Calculated properties

| crystal | case | theory | remark | segregation energy from a substitutional site in bulk Rh (negative if bound) (most stable site) [eV] |
|---|---|---|---|---|
| Al impurity at the Σ7 (321)[-111] symmetric tilt grain boundary of face-centered cubic Rh | 1 solute atom per 0.81 nm² | r2SCAN meta-GGA | this method missed its lab check | -0.12 |